Computed values

Calculations on the reaction O-[C3H9Si]* + Si(NCO)4 → O-Si(NCO)3* + [C3H9Si]NCO at a full inhibitor layer of (dimethylamino)trimethylsilane (bound by SiMe3(NMe2) + H* → SiC3H9* + C2H7N; 2.8 per nm²), less one molecule per cell, on a-SiO2 slab with 4.1 surface OH per nm² (1.45 nm² supercell) with r2SCAN+rVV10 (remark: one patch of a glass that a learned potential made; the slab has a lower form) yield a transition-state Si-N distance of the reacting pairs, shorter of the two of 1.79 Å, a max of the two reacting Si-N distances at the TS of 2.10 Å, a transition-state Si-O distance of the reacting pairs, shorter of the two of 1.83 Å and a max of the two reacting Si-O distances at the TS of 2.19 Å.

With r2SCAN+rVV10, we obtain for the reaction [C6H6N]* + SiH2(NEt2)2 → NEt2* + [C6H6N]SiH2(NEt2) (SiH2(NEt2)2 = bis(diethylamino)silane) at a full inhibitor layer of aniline (bound by aniline → C6H6N* + ½ H2; 5.4 per nm²) on bare Cu(111) (1.48 nm² cell) (remark: a surface atom is drawn up, over an unknown barrier; an unconfirmed saddle) a transition-state Si-N distance of the reacting pairs, shorter of the two of 1.80 Å, a max of the two reacting Si-N distances at the TS of 2.56 Å, a transition-state N-Cu distance of the reacting pairs, shorter of the two of 1.92 Å and a max of the two reacting N-Cu distances at the TS of 2.15 Å.